{"formula": "α-quartz SiO2", "sg": "P3221", "case": "Al on Si's site next to Zr on Si's site, net spin 1 μB at charge 0 and 0 μB at charge -1", "xc": "DD-r²SCAN", "remark": "the pair isn't bound at some charges; such barriers missed their lab check, and real ones can be far lower", "Marcus activation energy for hole capture by the defect in charge state -1 [eV]": 0.44}